First-principles data

r2SCAN+rVV10 predicts that the reaction Si-OH + H2 → Si-H + H2O of one molecule with one Si-OH bond in amorphous SiO2 with one OH group to six Si (modelled as Si36O75H6) (at one 1.62 Å bond picked as typical, with the attacked Si bonded to 4 O, and the leaving O to 1 H and 1 Si at an angle of 116° to the bond) (remark: not checked against measurements; the glass is a bond-switching model) has an energy of the molecular precursor state relative to the gas-phase molecule plus the empty glass of 0.12 eV.
rev-vdW-DF2 on r2SCAN+rVV10 geometries predicts that the reaction P-O + NH3 → P-NH2 + H-O of one molecule with one P-O bond in Si28B6P4O75 glass (a borophosphosilicate with Si, B and P in the atomic proportions 14:3:2) (at one 1.58 Å bond picked for a low transition state and for a low product, with the attacked P bonded to 4 O, and the leaving O to 1 P and 1 Si at an angle of 122° to the bond) (remark: not checked against measurements; the glass is a bond-switching model; other bonds change too) has an energy of the molecular precursor state relative to the gas-phase molecule plus the empty glass of -0.93 eV.